crystal & case & method & remark & result \\
\hline
wurtzite AlN with Ca on 8.33% of the cation sites and Zr on 8.33% of the cation sites & (0001) film at -2% biaxial strain, one quasi-random Al40Ca4Zr4N48 cell & DFT (LDA) & the same calculation in r2SCAN+rVV10 missed its lab check & high-frequency relative permittivity ε∞ perpendicular to c 5.03; optical dielectric constant along the c-axis 5.29 \\
loss of one H atom from adsorbed AlH(CH₃)₂Cl to the Al/Rh-terminated RhAl(110) surface, leaving Al(CH₃)₂Cl* and H* & - & harmonic transition-state theory on optB88-vdW//rev-vdW-DF2 & the same calculation in rev-vdW-DF2 missed its lab check on barriers; a bond is so stretched that an adsorbate may be little more than its pieces & lg(k_fwd/s⁻¹) at 200 °C 12.8; lg(k_fwd/s⁻¹) at 300 °C 12.8; lg(k_fwd/s⁻¹) at 400 °C 12.8 \\
W (110), bare & tetrakis(dimethylamido)hafnium adsorbed on a full inhibitor layer of iodoethane (bound by EtI → C2H4* + I* + ½ H2; 2.7 per nm²), 1.48 nm² of surface per supercell & transition-state theory on rev-vdW-DF2//r2SCAN+rVV10 & not checked against measurements; with estimated vibrations & decadic logarithm of the molecular desorption rate constant in s⁻¹ at 150 °C 12.4 \\
a-In–Ga–Zn–O with cation ratio In:Ga:Zn = 1:3:2 & O atom (bonded to 2 Ga and 1 Zn; 3.10 Å from the defect) at an O vacancy (charge +2; the missing O was bonded to 3 Ga; nearest metals Ga at 1.9 Å, Ga at 1.9 Å, Ga at 2.4 Å, Zn at 2.7 Å and Zn at 3.1 Å) & LAK on r2SCAN geometries & such values missed their lab check; a learned potential made the glass & C_Q (e²qQ/h) of ¹⁷O 4.61 MHz \\
a-InGaZnO₄ functionalized with OH at 6.9 groups/nm² & Zn atom (bonded to 2 C, and to O of the surface) of intact adsorbed ZnMe2, at a coverage of 0.86/nm² & HSE06 ΔSCF on r2SCAN+rVV10 geometries & its lab check passed, but had no case like this; one small patch, and a learned potential made the glass; the surface is metastable, as it has a lower form & Zn 2p3/2 chemical shift referenced to the substrate's own Zn 2p3/2 line 0.57 eV \\
monoclinic HfO₂(1̄11) hydroxylated to 2.3 bridged and 2.3 terminal OH groups/nm² & C atom (in C6H17HfN2; bonded to 3 H and C; one of 2 alike) of the adsorbed product of the step O-Hf(NEtMe)3* → O-HfH(NEtMe)2* + MeN=CHMe (earlier: Hf(NEtMe)4 binds at O-H and loses NEtMe as HNEtMe), at a coverage of 0.76/nm² & HSE06 ΔSCF on r2SCAN+rVV10 geometries & not checked against measurements; the product may have lower forms & C 1s core-level shift (CLS) relative to the C atom with 3 H and one C as nearest neighbors in the free Hf(NEtMe)4 molecule -0.11 eV \\
gas-phase DI channel e⁻ + BH₂ → 2e⁻ + BH⁺ + H & - & B2GP-PLYP-D3(BJ)//ωB97X-D3(BJ) & not checked against measurements & thermochemical threshold at 0 K 13.12 eV \\
CH₃N(C)CH on Rh(111) & - & rev-vdW-DF2 & this method missed its lab check & formation energy taking CH₄(g), NH₃(g) and H₂(g) as reference states 3.49 eV \\